Simulation summary

a-HfO2/a-In2O3 stack, In atom (bonded to 5 O at 2.07 to 2.46 Å and 1 S at 2.68 Å; bonded to the added S; 0.9 Å into the amorphous HfO2 from the interface) at an O vacancy with added S (charge +6; 2.2 Å into the amorphous HfO2 from the interface) in a stack by HSE06 ΔSCF (remark: atoms' shifts narrowly missed their lab check; one small model of the interface; includes a wider rearrangement of the stack; includes this model's interface dipole) → core-level In 3d binding-energy shift (relative to the mean line inside the amorphous In2O3 without the defect) 1.02 eV
amorphous 3:1:1 indium-gallium-zinc oxide, metal with a share of the trapped electrons at an O vacancy (charge 0) by HSE06 ΔSCF on r²SCAN geometries (remark: not checked against measurements; a learned potential made the glass; some sites may ionize in a larger cell; some sites aren't minima in HSE06; some sites include a lasting rearrangement of the glass) → core-level In 3d binding-energy shift (relative to its element's mean in the defect-free film, mean over the 8 sites where it's bonded to 5 O) -0.42 eV
amorphous SiO2 on amorphous InGaZnO4, In atom (bonded to 5 O at 2.01 to 2.15 Å; 3.8 Å from the defect's centre; 4.8 Å into the amorphous InGaZnO4 from the interface) at interstitial O (charge 0; 3.2 Å into the amorphous InGaZnO4 from the interface) in a stack by HSE06 ΔSCF (remark: atoms' shifts narrowly missed their lab check; one small model of the interface; includes a wider rearrangement of the stack) → core-level In 3d binding-energy shift (relative to the mean line inside the amorphous InGaZnO4 without the defect) -0.13 eV
non-crystalline In-Zn oxide of metal composition In:Zn = 2:1, In atom (with a share of the trapped electrons; neighbours O at 2.11, 2.14, 2.17 and 2.19 Å; nearest metal In at 2.92 Å; 4.39 Å from the defect) at interstitial H (charge -1; as a hydroxyl; nearest metals Zn at 2.5 Å, Zn at 2.6 Å, Zn at 2.6 Å, In at 2.7 Å and In at 2.8 Å) by HSE06 ΔSCF on r²SCAN geometries (remark: not checked against measurements; a learned potential made the glass; it may ionize in a larger cell; metals trap two of the electrons, and in HSE06 such forms are almost never as stable as charge +1; without the cell's charged background, about 0.2 eV higher per unit of positive charge) → core-level In 3d binding-energy shift (relative to its element's mean in the defect-free film) -0.21 eV
non-crystalline In-Zn oxide of metal composition In:Zn = 5:1, In atom (neighbours O at 2.07, 2.14, 2.16 and 2.33 Å; H at 1.81 Å; nearest metal Zn at 3.30 Å; 1.81 Å from the defect) at an O vacancy holding two H (charge +2; as one H on metal and a hydroxyl; the missing O was bonded to 3 In; nearest metals In at 1.9 Å, In at 2.2 Å, In at 2.7 Å, In at 3.1 Å and In at 3.3 Å) by r²SCAN ΔSCF (remark: not checked against measurements; a learned potential made the glass; without the cell's charged background, about 0.2 eV higher per unit of positive charge) → core-level In 3d binding-energy shift (relative to its element's mean in the defect-free film) 0.62 eV
amorphous 1:1:2 indium-gallium-zinc oxide, In atom (with a share of the trapped electrons; neighbours O at 2.15, 2.24, 2.25 and 2.37 Å; nearest metal Ga at 2.76 Å; 2.87 Å from the defect) at interstitial H (charge -1; as a hydroxyl; nearest metals Zn at 2.4 Å, In at 2.6 Å, In at 2.7 Å, Ga at 2.9 Å and Zn at 2.9 Å) by LAK ΔSCF on r²SCAN geometries (remark: not checked against measurements; a learned potential made the glass; it may ionize in a larger cell; metals trap two of the electrons, and in HSE06 such forms are almost never as stable as charge +1; includes a lasting rearrangement of the glass; without the cell's charged background, about 0.2 eV higher per unit of positive charge) → core-level In 3d binding-energy shift (relative to its element's mean in the defect-free film) -0.43 eV
InGaZnO4 in the amorphous phase, In atom (with a share of the trapped electrons; neighbours O at 2.10, 2.21, 2.34 and 2.41 Å; nearest metal In at 2.98 Å; 2.09 Å from the defect) at an O vacancy with one H 4.1 Å away (charge -1; as H on metal; the missing O was bonded to 2 Ga and 1 Zn; the metals nearest to the vacant site are In at 2.0 Å, In at 2.1 Å, In at 2.4 Å, Ga at 2.8 Å and Ga at 3.5 Å) by LAK ΔSCF on r²SCAN geometries (remark: not checked against measurements; a learned potential made the glass; it may ionize in a larger cell; metals trap two of the electrons, and in HSE06 such forms are almost never as stable as charge +1; without the cell's charged background, about 0.2 eV higher per unit of positive charge) → core-level In 3d binding-energy shift (relative to its element's mean in the defect-free film) -0.88 eV
non-crystalline In-Ga oxide of metal composition In:Ga = 1:1, In atom (neighbours O at 2.10, 2.11, 2.17, 2.18, 2.19 and 2.21 Å; nearest metal Ga at 3.12 Å; 2.53 Å from the defect) at interstitial H (charge +1; as a hydroxyl; nearest metals In at 2.5 Å, Ga at 2.7 Å, In at 2.7 Å, In at 2.8 Å and Ga at 2.9 Å) by HSE06 ΔSCF on r²SCAN geometries (remark: not checked against measurements; a learned potential made the glass; without the cell's charged background, about 0.2 eV higher per unit of positive charge) → core-level In 3d binding-energy shift (relative to its element's mean in the defect-free film) -0.31 eV
InP, complex of an oxygen-for-phosphorus substitution and phosphorus on the indium site (O(P)–P(In)), charge +3, atom: In with 3 P at 2.50 to 2.51 Å, 2.9 Å from the defect by PBEsol ΔSCF on r²SCAN geometries (remark: such values missed their lab check, which had only other elements; one k-point can split like atoms by about 0.3 eV) → core-level In 3d binding-energy shift (relative to the perfect crystal) 1.07 eV
non-crystalline In-Ga oxide of metal composition In:Ga = 3:1, In atom (with a share of the trapped electrons; neighbours O at 2.10, 2.13, 2.17 and 2.20 Å; nearest metal Ga at 3.12 Å; 1.85 Å from the defect) at an O vacancy (charge 0; the missing O was bonded to 4 In; nearest metals In at 1.8 Å, In at 2.0 Å, In at 2.4 Å, In at 2.6 Å and In at 3.3 Å) by LAK ΔSCF on r²SCAN geometries (remark: not checked against measurements; a learned potential made the glass; it may ionize in a larger cell) → core-level In 3d binding-energy shift (relative to its element's mean in the defect-free film) -0.66 eV
a-HfO2/a-In3GaZn2O8 stack, In atom (bonded to 6 O at 2.14 to 2.37 Å; 2.9 Å from the defect's centre; 2.0 Å into the amorphous In3GaZn2O8 from the interface) at an O vacancy with added H (charge +3; 1.1 Å into the amorphous In3GaZn2O8 from the interface) in a stack by PBEsol ΔSCF on HSE06 geometries (remark: atoms' shifts narrowly missed their lab check; one small model of the interface; includes a wider rearrangement of the stack; atoms move off their sites; the passivant doesn't stay bonded at the defect) → core-level In 3d binding-energy shift (relative to the mean line inside the amorphous In3GaZn2O8 without the defect) 0.74 eV, initial-state part of the In 3d shift (relative to the mean line inside the amorphous In3GaZn2O8 without the defect) 0.78 eV, final-state (screening) part of the In 3d shift (relative to the mean line inside the amorphous In3GaZn2O8 without the defect) -0.04 eV
non-crystalline In-Ga oxide of metal composition In:Ga = 1:2, In atom (neighbours O at 2.05, 2.11, 2.17, 2.17 and 2.24 Å; nearest metal Ga at 3.13 Å), defect-free, melt-quenched sample 6 by LAK ΔSCF on r²SCAN geometries (remark: not checked against measurements; a learned potential made the glass) → core-level In 3d binding-energy shift (relative to its element's mean in the defect-free film) 0.21 eV
amorphous 5:1:6 indium-gallium-zinc oxide, In atom (neighbours O at 2.08, 2.11, 2.24, 2.26, 2.27 and 2.29 Å; nearest metal In at 3.07 Å; 2.6 Å from the defect) at interstitial H (charge +1; as a hydroxyl; nearest metals In at 2.4 Å, Zn at 2.5 Å, In at 2.6 Å, In at 2.7 Å and In at 3.0 Å) by LAK ΔSCF on r²SCAN geometries (remark: not checked against measurements; a learned potential made the glass; without the cell's charged background, about 0.2 eV higher per unit of positive charge) → core-level In 3d binding-energy shift (relative to its element's mean in the defect-free film) 0.31 eV
non-crystalline In-Zn oxide of metal composition In:Zn = 1:3, In atom (neighbours O at 2.07, 2.09, 2.09, 2.13 and 2.27 Å; nearest metal Zn at 3.03 Å; 2.8 Å from the defect) at interstitial H (charge +1; as a hydroxyl; nearest metals Zn at 2.4 Å, Zn at 2.5 Å, Zn at 2.7 Å, In at 2.8 Å and Zn at 3.0 Å) by r²SCAN ΔSCF (remark: not checked against measurements; a learned potential made the glass; without the cell's charged background, about 0.2 eV higher per unit of positive charge) → core-level In 3d binding-energy shift (relative to its element's mean in the defect-free film) 0.24 eV
amorphous 3:1:2 indium-gallium-zinc oxide, In atom (neighbours O at 2.13, 2.16, 2.16, 2.24, 2.27 and 2.28 Å; nearest metal Ga at 2.94 Å; 1.95 Å from the defect) at an O vacancy (charge +2; the missing O was bonded to 2 In, 1 Ga and 1 Zn; nearest metals In at 1.9 Å, Ga at 2.0 Å, In at 2.6 Å, In at 2.9 Å and Zn at 3.2 Å) by LAK ΔSCF on r²SCAN geometries (remark: not checked against measurements; a learned potential made the glass; includes a lasting rearrangement of the glass; without the cell's charged background, about 0.2 eV higher per unit of positive charge) → core-level In 3d binding-energy shift (relative to its element's mean in the defect-free film) 0.24 eV
amorphous In-Ga-Zn oxide (In:Ga:Zn = 4:1:1), In atom (with a share of the trapped electrons; neighbours O at 2.06, 2.21, 2.25 and 2.29 Å; nearest metal In at 2.87 Å; 1.88 Å from the defect) at an O vacancy (charge 0; the missing O was bonded to 3 In and 1 Zn; nearest metals In at 1.9 Å, In at 2.2 Å, Zn at 2.5 Å, In at 2.6 Å and Ga at 3.2 Å) by r²SCAN ΔSCF (remark: not checked against measurements; a learned potential made the glass) → core-level In 3d binding-energy shift (relative to its element's mean in the defect-free film) -0.57 eV